First-principles data

We ran DFT-PBEsol on Vac_C⁰ (next to 2 Nb, 1 Ta and 3 V) in VTaNbC3 (space group P-1) (24-atom cell) and found that its average displacement of first-nearest-neighbor atoms away from the defect site is 0.085 Å and its maximum change in position of a host atom is 0.134 Å.
We ran DFT-PBEsol on As_In⁰ (site 1 of 3) in ordered In0.75Ga0.25As (space group P1) (32-atom cell) and found that its average displacement of first-nearest-neighbor atoms away from the defect site is -0.029 Å and its maximum change in position of a host atom is 0.066 Å.
We ran DFT-PBEsol on V_Sc⁰ in ScZrCu2 (space group P4/mmm) (32-atom cell) and found that its average displacement of first-nearest-neighbor atoms away from the defect site is 0.130 Å and its maximum change in position of a host atom is 0.164 Å.
We ran DFT-PBE on a neutral O vacancy (site 2 of 3) in GeSi2O6 (space group C2) (36-atom cell) and found that its average displacement of first-nearest-neighbor atoms away from the defect site is -0.282 Å and its maximum change in position of a host atom is 0.424 Å.
When V_Sn⁰ in ordered Sn0.25Si0.75 (space group P3m1) (36-atom cell) is calculated with DFT-PBE, the average displacement of first-nearest-neighbor atoms away from the defect site is -0.515 Å and the maximum change in position of a host atom is 0.715 Å.
When V_O⁰ in Si2N2O (space group Cmc2_1) (30-atom cell) is calculated with DFT-r2SCAN, the average displacement of first-nearest-neighbor atoms away from the defect site is -0.242 Å and the maximum change in position of a host atom is 0.255 Å.
When C_B⁰ in LiB2C4 (space group Cmmm) (28-atom cell) is calculated with DFT-PBE, the average displacement of first-nearest-neighbor atoms away from the defect site is -0.072 Å and the maximum change in position of a host atom is 0.073 Å.
When a neutral Ge vacancy in WGeSi (space group I4mm) (27-atom cell) is calculated with DFT-PBEsol, the average displacement of first-nearest-neighbor atoms away from the defect site is -0.036 Å and the maximum change in position of a host atom is 0.219 Å.
When Bi_Pd⁰ in Bi2Pd (space group I4/mmm) (under -1.2% of biaxial strain in the (001) plane, 27-atom cell) is calculated with PBE+D3(BJ), the average displacement of first-nearest-neighbor atoms away from the defect site is 0.145 Å and the maximum change in position of a host atom is 0.195 Å.
We ran r2SCAN+rVV10 on Mo_S⁰ in 2H-MoS2 (space group P6_3/mmc) (24-atom cell) and found that its average displacement of first-nearest-neighbor atoms away from the defect site is -0.044 Å and its maximum change in position of a host atom is 0.070 Å.
We ran DFT-PBEsol on a neutral As-on-In antisite (next to 2 As and 2 Sb) in In2AlGaAs3Sb (space group Pm) (32-atom cell) and found that its average displacement of first-nearest-neighbor atoms away from the defect site is -0.018 Å and its maximum change in position of a host atom is 0.122 Å.
We ran DFT-PBEsol on V_N⁰ (next to 2 Al and 4 Sc) in ordered Sc0.5Al0.5N (space group Cmmm) (under +1.6% of biaxial strain in the (110) plane ({100} on the underlying cubic axes), 32-atom cell) and found that its average displacement of first-nearest-neighbor atoms away from the defect site is 0.060 Å and its maximum change in position of a host atom is 0.121 Å.